When adsorbed SnCl4 on the hydroxylated (-111) surface of monoclinic HfO2, with 2.3 terminal and 2.3 bridging OH groups per nm² (coverage 0.76 per nm², intact) is calculated with r2SCAN+rVV10 (remark: not checked against measurements; a bond of the surface opens), the E_ads (negative for stable adsorption) is -2.17 eV.
We ran rev-vdW-DF2//r2SCAN+rVV10 on SiH2(NHtBu)2 adsorbed on bare anatase TiO2(101) (coverage 0.52 per nm², intact) (remark: not checked against measurements; at best metastable, as a reacted form is lower in r2SCAN+rVV10) and found that its E_ads (negative for stable adsorption) is -1.22 eV.